K2LiInAs2 in Cmce / PBEsol+D3(BJ) / theoretical bandgap 0.6 eV
tetragonal CaPd₂GeSi(100) in I4mm, 8.4 Å thin film / r2SCAN+SOC / theoretical bandgap 0.0 eV
orthorhombic ordered Cd₀.₅Hg₀.₅Te in Fdd2 / B3PW91 / theoretical bandgap 1.0 eV
tetragonal Sr₂MgIn₂(100) in P4/mbm, 7.9 Å thin film / r2SCAN+D3(BJ) / theoretical bandgap 0.0 eV